DFT results

With HSE06, we obtain for Si(N)-Hf(Si) in beta-Si₃N₄ (charge -2, spin 1/2, on the N site with 3 Si at a mean 1.74 Å, about C1 symmetry, nucleus: Hf with 4 N at 2.07 to 2.93 Å, part of the defect, 2.78 Å from the atom with the most spin) (remark: the isotropic part lacks core polarization) a principal ¹⁷⁷Hf hyperfine value (smallest in size) of 56.0 MHz, a principal ¹⁷⁷Hf hyperfine value (middle in size) of 59.0 MHz and a principal ¹⁷⁷Hf hyperfine value (largest in size) of 83.0 MHz.

Calculations on the aqueous oxidation of the Si-Si bond of SiH(OSiH3)(SiH3)-SiH3 (a cluster model of silicon's native oxide) by ClO⁻ (+3 explicit H2O, 1 M etchant, 1-step oxidation) with ωB97M-V/SMD//B3LYP-D4 (remark: this method missed its lab check; only the oxidant's O transfer was searched, and its Cl transfer may be much faster) yield a gas-phase electronic part of the Gibbs energy barrier at 25 °C of -86.4 kJ/mol, a continuum solvation part of the Gibbs energy barrier at 25 °C of 56.9 kJ/mol, a zero-point part of the Gibbs energy barrier at 25 °C of 11.3 kJ/mol, a thermal enthalpy part of the Gibbs energy barrier at 25 °C of -3.2 kJ/mol and an entropic (-TΔS) part of the Gibbs energy barrier at 25 °C of 64.4 kJ/mol.

With RPBE on r²SCAN geometries, we obtain for substitutional P on the Ti site in amorphous Ti₃₅Al₁₅N₅₀ (averaged over sites) (remark: not checked against measurements; a learned potential made the glass; some hops don't start from their lowest state; sites were chosen for an easy hop of the host's atom) a barrier to hop into a neighbouring Ti vacancy of 0.90 eV.

With r²SCAN on HSE06 geometries, we obtain for Va(O)-Si(La) in A-type La₂O₃ (charge +2, spin 1/2, on the O site with 6 La at a mean 2.73 Å, about Cs symmetry, nucleus: O with 1 Si at 1.65 Å and 3 La at 2.65 to 2.84 Å, 5.35 Å from the atom with the most spin, mean of 2 alike) a quadrupole coupling eQVzz/h of ¹⁷O of -2.91 MHz and a net spin on the atom (in its Voronoi cell) of 0.039 electrons.

Calculations on the aqueous equilibrium [Cu(CH2N5)2(H2O)3] ⇌ [Cu(CH2N5)2(OH)(H2O)2]⁻ + H⁺ (ligand, in any protonation state: 5-aminotetrazolate) with r²SCAN-D4/SMD//B3LYP-D4 with 12 explicit outer waters (remark: the same calculation in ωB97M-V/SMD missed its lab check; the method's mean absolute error on like measurements is 2.6 log units) yield a pKa at 25 °C of 4.7.

With r²SCAN+rVV10//rev-vdW-DF2, we obtain for H₂O₂ on Rh(111) with 3.0 preadsorbed PF₃ per nm² (cell cross-section 1.01 nm^2) (remark: the same calculation in rev-vdW-DF2 missed its lab check on clean surfaces; the slab's lower magnetic state isn't used) an adsorption energy (negative if bound) of -0.85 eV.

With DD-PBE0 on HSE06 geometries, we obtain for the Cr(Ti) defect in anatase TiO₂ (charge +2, spin 1, about Cs symmetry, nucleus: Cr with 6 O at 1.62 to 2.06 Å, part of the defect and with the most spin) (remark: not checked against measurements; a lower, rearranged state exists; the ground state is unsure) a quadrupole coupling eQVzz/h of ⁵³Cr of -16.3 MHz.

Calculations on N(O)-N(O) in monoclinic ZrO₂ (charge +1, spin 1/2, on the O site with 3 Zr at a mean 2.09 Å and the O site with 3 Zr at a mean 2.09 Å, about C1 symmetry, nucleus: Zr with 6 O at 2.06 to 2.29 Å and 1 N at 2.21 Å, 2.21 Å from the atom with the most spin) with HSE06 (remark: the isotropic part lacks core polarization) yield an axial ⁹¹Zr hyperfine coupling b (A∥ = a + 2b) of -0.97 MHz.

Calculations on the conversion of CH₃C(O)OOH and SiH₂F(SiH₃) to CH₃COOH and SiHF(OH)(SiH₃) in an aqueous medium (in pure water, 1 M undissociated molecules, continuum solvation only) with PBE0-D3(BJ)/SMD//B3LYP-D4 (remark: checked against only a few measurements) yield a Gibbs energy of reaction at 25 °C of -433.0 kJ/mol.

Calculations on Br trapped at a vacancy of Ti in TiAl3 (I4/mmm) (Br next to 3 Ti and 9 Al, one Al atom moved from its own site to a site of Ti) with r²SCAN+rVV10 on rescaled r²SCAN geometries (remark: not checked against measurements) yield a binding energy of interstitial Br to the vacancy (positive if they attract, without zero-point energy) of 3.64 eV and a binding energy of interstitial Br to the vacancy (positive if they attract, with zero-point energy from r2SCAN) of 3.63 eV.

Calculations on the reaction Al(EtCp)(CH3)* → Al(CH3)* + (EtCp)* on Al-terminated NiAl(100) with harmonic transition-state theory on r²SCAN+rVV10//rev-vdW-DF2 (remark: the same calculation in rev-vdW-DF2 missed its lab check on barriers; an adsorbate's ring lies on the surface, and has nearly left its metal) yield a log10 of the forward rate constant in s⁻¹ (200 °C) of 9.9, a log10 of the forward rate constant in s⁻¹ (300 °C) of 10.5 and a log10 of the forward rate constant in s⁻¹ (400 °C) of 11.0.

With PBEsol on r²SCAN geometries, we obtain for vacancy-assisted In migration in NiSi₂ (Fm3̄m) (substitutional on the Si site, paired with V_Si) (remark: not checked against measurements; an upper bound; activation energies built on it missed their lab check) a migration barrier (in all three dimensions) of 1.25 eV and a top of the highest hop in which the guest moves (above the lowest guest-vacancy pair) of 0.48 eV.

Calculations on the reaction Ru(chd)(CO)3* → Ru(CO)3* + chd* on Al/Ru-terminated RuAl(110) (chd: 1,3-cyclohexadiene) with harmonic transition-state theory on optB88-vdW//rev-vdW-DF2 (remark: the same calculation in rev-vdW-DF2 missed its lab check on barriers; a lower path, on which other bonds change too, may exist; the barrier may be far too high, as the path may not begin at the reactant's lowest pose; DFT didn't follow the whole path) yield a log10 of the forward rate constant in s⁻¹ (200 °C) of -5.2, a log10 of the forward rate constant in s⁻¹ (300 °C) of -2.0, a log10 of the forward rate constant in s⁻¹ (400 °C) of 0.2, a log10 of the backward rate constant in s⁻¹ (300 °C, per site at unit coverages) of -6.4 and a log10 of the reaction probability per collision from the gas (300 °C) of 0.0.

Calculations on the reaction cyclo[CH(CH3)CH2CH2CH2CH2]* → cyclo[C(CH3)CH2CH2CH2CH2]* + H* on Sc/Si-terminated ScSi(010) (axes c < a < b) with harmonic transition-state theory on RPBE//rev-vdW-DF2 (remark: the reactant is unbound in this method, so this means little) yield a log10 of the forward rate constant in s⁻¹ (200 °C) of -0.8, a log10 of the forward rate constant in s⁻¹ (300 °C) of 1.5 and a log10 of the forward rate constant in s⁻¹ (400 °C) of 3.2.

With RPBE at r²SCAN's lattice, we obtain for N(O)-In(Sn) in tetragonal rutile SnO₂ (charge +3, C1 symmetry, local vibrational mode: the highest of 2 found about its light atoms) (remark: its lab check passed, but had no case like this) a harmonic wavenumber of 1033 cm-1.

Calculations on the Sb(N) defect in AlN (charge -1, spin 1/2, about Cs symmetry, nucleus: N with 4 Al at 1.84 to 1.90 Å, 3.22 Å from the atom with the most spin) with PBEsol on HSE06 geometries yield an isotropic ¹⁴N hyperfine coupling a of 31.9 MHz, an axial ¹⁴N hyperfine coupling b (A∥ = a + 2b) of 1.64 MHz, a quadrupole coupling eQVzz/h of ¹⁴N of -0.19 MHz and a net spin on the atom (in its Voronoi cell) of 0.051 electrons.

Calculations on Va(Ge)-As(Ge) in Ge (ground-state structure at each charge state q) with r2SCAN yield a lowest principal value of the elastic dipole (positive if it expands the crystal) (charge 0) of -16.3 eV, a middle principal value of the elastic dipole (positive if it expands the crystal) (charge 0) of -7.0 eV and a highest principal value of the elastic dipole (positive if it expands the crystal) (charge 0) of 1.4 eV.

With HISS, we obtain for Al on C's site in 4H-SiC (P63mc) (on the quasi-cubic site of C, net spin 2 μB at charge +3 and 1 μB at charge +2) (remark: the spin is unsure; the same atoms are lower as another defect; such values missed their lab check) a vertical emission energy if radiative (electron capture at charge +3) of 2.25 eV, a vertical photoionization energy (electron release from charge +2) of 3.27 eV, a vertical emission energy if radiative (hole capture at charge +2) of 0.41 eV and a vertical photoionization energy (hole release from charge +3) of 1.43 eV.

Calculations on Nb_2 cluster on the clean α-Al₂O₃(0001) surface (lowest-energy isomer identified, without surface reaction) with rev-vdW-DF2 (remark: the same calculation in r2SCAN+rVV10 missed its lab check) yield a binding energy per atom against isolated adatoms (positive if bound) of 0.88 eV, an energy to detach one atom as an isolated adatom of 1.76 eV and an energy per atom relative to the bulk metal of 3.02 eV.

With PBEsol ΔSCF on r²SCAN+rVV10 geometries, we obtain for a C atom (in C5H5F3O2; bonded to 3 H and C) of reacted trifluoroacetylacetone (enol) (turned into C6H8F3O2 (with CH3 from the slab, on Si)) on α-cristobalite SiO2(101) with 2.4 OSiMe3 and 2.4 OH per nm² (coverage 0.61 per nm²) (remark: its lab check passed, but had no case like this; one of several forms of this termination; other products may be lower) a core-level C 1s binding energy (from the vacuum level of the adsorbate-free surface, calibrated to one measured line) of 290.11 eV.

With DD-PBE0 on HSE06 geometries, we obtain for Si(C)-Mg(C) in diamond (C) (charge +1, spin 1/2, about Cs symmetry, nucleus: Mg with 9 C at 1.82 to 2.12 Å and 1 Si at 2.23 Å, part of the defect, 1.85 Å from the atom with the most spin) (remark: probably depends on the cell's size) a quadrupole coupling eQVzz/h of ²⁵Mg of -9.13 MHz and a net spin on the atom (in its Voronoi cell) of 0.023 electrons.

Calculations on an In atom (bonded to 6 O at 2.07 to 2.43 Å) in non-crystalline In₂O₃ (quenched sample no. 6, free of defects) with LAK on r²SCAN geometries (remark: such values missed their lab check, which had only other elements; a learned potential made the glass) yield a quadrupole coupling C_Q of ¹¹⁵In of -344 MHz.

With RPBE, we obtain for an isolated Bi adatom at the B-type step (triangular microfacet) on Ir(111) (remark: the same calculation in r2SCAN+rVV10 missed its lab check on barriers) a hopping barrier on the upper terrace of 0.236 eV, a hopping barrier along the step's foot of 0.533 eV, a barrier for descending the step by a hop, from its upper edge of 0.541 eV and a Ehrlich-Schwoebel barrier by a hop (descent saddle less terrace saddle) of 0.129 eV.

Calculations on an O atom (bonded to 1 In and 2 Ga at 1.82 to 2.10 Å) (the higher in coupling of 2 such) in amorphous indium gallium zinc oxide with an atomic ratio of In:Ga:Zn = 1:4:1 (quenched sample no. 4, free of defects) with LAK on r²SCAN geometries (remark: such values missed their lab check; a learned potential made the glass) yield a quadrupole coupling C_Q of ¹⁷O of 5.83 MHz.

With PBE0-D3(BJ)/SMD//B3LYP-D4, we obtain for the wet-etch step in which HF in water breaks the Y-O bond of the Y₂O₃ cluster model Y(OH)F(H₂O)-OY(OH)₂(H₂O) (plus 3 explicit H2O, etchant conc. 1 M, route beginning with attachment of the incoming group to the metal) (remark: this method missed its lab check; the metal has fewer neighbors than in many solids, so may react far more easily than its film; the metal may hold too few waters; ωB97M-V's barriers on metals are below measured ones; forms with a further bridge, which can be much lower, were left out) a Gibbs energy barrier at 25 °C (largest rise from the reactants or any minimum reached first) of 24.4 kJ/mol and a log10 of the Eyring rate per bond in s⁻¹ (25 °C, 1 mol/L of etchant) of 8.5.

Calculations on Si on Zn's site next to interstitial H in wurtzite ZnO (P63mc) (net spin 1 μB at charge +2 and 0 μB at charge +1) with HSE06 (remark: one charge is never the lowest (negative U); the pair isn't bound at some charges; such values missed their lab check) yield a relaxation energy (charge +2, from the geometry of charge +1) of 1.39 eV, a Huang Rhys factor (charge +2, from the geometry of charge +1) of 33, an effective phonon energy (charge +2, along the +2/+1 configuration coordinate) of 39 meV, a relaxation energy (charge +1, from the geometry of charge +2) of 1.23 eV, a Huang Rhys factor (charge +1, from the geometry of charge +2) of 22 and an effective phonon energy (charge +1, along the +2/+1 configuration coordinate) of 55 meV.

With HSE06 on r²SCAN+rVV10 geometries, we obtain for NaCl-type Al₀.₆₇Sc₀.₃₃N with 2.08% Zn and 2.08% Ti substitution on the cation sublattice (unstressed, disorder represented by a single Al₃₀Sc₁₆TiZnN₄₈ quasirandom cell) (remark: not checked against measurements) a highest filled level relative to the wurtzite phase's (aligned at the anions) of 0.84 eV and a lowest empty level relative to the wurtzite phase's (aligned at the anions) of -0.96 eV.

With r²SCAN+rVV10, we obtain for the ligand transfer F* + CCl4 → Cl* + CFCl3, which hands Cl to a top Hf atom (originally bonded to 6 F) on HfF4(100) (1.52 nm² cell) a length of the new Cl-Hf bond in the product of 2.30 Å.

With r²SCAN+rVV10, we obtain for P on Mo's site in free-standing monolayer 2H-MoS2 (remark: a lower bound, as the guest's own compounds aren't counted; not checked against measurements) a formation energy when neutral (Mo-rich, with P from black P) of 5.34 eV and a formation energy when neutral (S-rich, with P from black P) of 2.57 eV.

Calculations on an Al atom (bonded to 3 O at 1.79 to 1.81 Å and 1 Al at 2.46 Å; 1.6 Å from the defect's centre; 6.9 Å into the amorphous Al2O3 from the other interface) at an O vacancy (charge 0; 6.7 Å into the amorphous Al2O3 from the interface) in a stack of Al₂O₃-on-silicon system with (001) substrate orientation with r²SCAN ΔSCF on HSE06 geometries (remark: atoms' shifts narrowly missed their lab check; one small model of the interface; includes a wider rearrangement of the stack; the frozen core made Al's shifts 12% off in test molecules) yield a core-level Al 2p binding-energy shift (relative to the mean line inside the amorphous Al2O3 without the defect) of -1.36 eV.

Calculations on polar orthorhombic (Pca21) Hf₀.₅Zr₀.₅O₂ with Ba on 3.12% of the cation sites and compensating vacancies on 1.56% of the O sites ((001) film, -2% biaxial strain, Zr₁₆Hf₁₅BaO₆₃ SQS cell, homogeneous polarization switching via Pbcm with O crossing the cation planes) with r²SCAN+rVV10 (remark: this method missed its lab check; real films switch at far lower fields) yield an intrinsic coercive field from the path's steepest slope (forward) of 17.6 MV/cm and an intrinsic coercive field from the path's steepest slope (backward) of 19.5 MV/cm.

With HSE06 on r²SCAN geometries, we obtain for a Ga atom (bonded to 4 O; to 5 O without the defect; 2.22 Å from the defect) at an O vacancy (charge 0; the missing O was bonded to 1 Ga and 3 Zn; nearest metals Zn at 1.5 Å, Ga at 2.2 Å, Zn at 2.4 Å, Zn at 2.6 Å and Ga at 3.1 Å) in amorphous indium gallium zinc oxide with an atomic ratio of In:Ga:Zn = 1:3:6 (remark: such values missed their lab check; a learned potential made the glass; it may ionize in a larger cell) a quadrupole coupling C_Q of ⁷¹Ga of 17.9 MHz.